Computed values

Crystal & Space group & Case & Functional & Remark & Result \\
\hline
magnesium aluminate spinel & - & uniaxial strain ∥ [111]: +1.5% & HSE & - & calculated lowest direct bandgap 7.065 eV; median photon energy hν for optical transitions 15.00 eV; total energy per atom referenced to zero strain 2.327 meV atom⁻¹; uniaxial normal stress (compression negative) 5.532 GPa \\
ordered ZnS$_{0.6}$Se$_{0.4}$ & R3m, no. 160 & uniaxial strain ∥ [0001]: -1.5% & r²SCAN & - & a 3.899 angstrom; lattice constant c 47.01 angstrom; ρ$_{calc}$ 4.678 g/cc; mean nearest-neighbour distance 2.352 angstrom; shortest Se nearest-neighbour distance 2.409 angstrom; maximum distance from Se to its first-shell neighbors 2.442 angstrom \\
Cs$_2$CuAuCl$_2$Br$_4$ & I4/mmm, no. 139 & - & HSE & - & calculated lowest direct bandgap 1.341 eV; hole effective mass (harmonic mean over directions) 0.431 m₀ \\
Na2CuSbS4 & Amm2 & - & GGA-PBEsol & - & DOS near E$_F$ (about ±0.2 eV) 0.655 states/eV per atom \\
In4P & P-3m1 & - & PET-MAD-S 1.6 (machine-learned potential) & - & elastic constant C$_{44}$ 5.09 GPa; Poisson's ratio (Hill) 0.395; longitudinal sound velocity v$_l$ (polycrystalline) 2.976 km/s; S-wave velocity of the polycrystalline material 1.242 km/s; elastic-constant Debye temperature T$_D$ 142.2 K \\
Cr2Cu5Ni & I4/mmm & - & r2SCAN+rVV10 & - & mean atomic volume 12.1 Å³ per atom \\
Au$_2$HgSiSe$_3$Te & Cm, no. 8 & - & PET-MAD-S 1.6 (machine-learned potential) & doubtful: it relaxed to a cell whose proportions differ from the given one's by over 8%; without LO-TO splitting & highest optical phonon frequency at Γ 416 cm^-1 \\
Sr$_2$AuAl & R3m, no. 160 & - & MS-PBEl & - & mean atomic volume 36.6 Å³ per atom \\